First-principles data

1. C in Fd-3m, Bi on C's site: DD-RSH-CAM minimum Bi–C interatomic distance in charge state +1 1.91 angstrom, magnitude of the Bi displacement from its lattice site for defect charge +1 0.01 angstrom, minimum Bi–C interatomic distance in charge state 0 1.95 angstrom, magnitude of the Bi displacement from its lattice site for defect charge 0 0.05 angstrom, minimum Bi–C interatomic distance in charge state -1 1.97 angstrom, magnitude of the Bi displacement from its lattice site for defect charge -1 0.12 angstrom